BEEF-vdW, on RPBE's structures run on Pt6Al3Ge2Si (No. 4), (100) surface plane finished: H adsorption energy (BEEF-vdW) = -0.04 eV, ΔE_CO* (BEEF-vdW) = -0.95 eV, ΔE_H* − ΔE_CO* (BEEF-vdW) = 0.91 eV
BEEF-vdW, on RPBE's structures run on SrRh (No. 63), (010) surface plane, slab: large finished: H adsorption energy (BEEF-vdW) = -0.43 eV, ΔE_CH3* (BEEF-vdW) = 0.51 eV, ΔE_H* − ΔE_CH3* (BEEF-vdW) = -0.94 eV
BEEF-vdW, on RPBE's structures run on Pt2AlGe (No. 14), (100) surface plane, slab: large finished: H adsorption energy (BEEF-vdW) = -0.05 eV, ΔE_CO* (BEEF-vdW) = -0.43 eV, ΔE_H* − ΔE_CO* (BEEF-vdW) = 0.38 eV
BEEF-vdW, on RPBE's structures run on Ti2PN (No. 194), (10-10) surface plane, slab: large finished: H adsorption energy (BEEF-vdW) = -0.21 eV
BEEF-vdW, on RPBE's structures run on Fe2Ge (No. 164), (0001) surface plane, slab: large finished: H adsorption energy (BEEF-vdW) = -0.62 eV, Cl adsorption energy (BEEF-vdW) = -1.46 eV, ΔE_H* − ΔE_Cl* from BEEF-vdW = 0.84 eV
BEEF-vdW, on RPBE's structures run on Ti2CS2 (P-3m1), (0001) surface, slab: large finished: H adsorption energy (BEEF-vdW) = 0.23 eV
BEEF-vdW, on RPBE's structures run on tetragonal diiron boride, (211) surface plane, slab: large finished: H adsorption energy (BEEF-vdW) = -0.52 eV
BEEF-vdW, on RPBE's structures run on Ti2TaC3 (No. 71), (130) surface plane, slab: large finished: H adsorption energy (BEEF-vdW) = -0.10 eV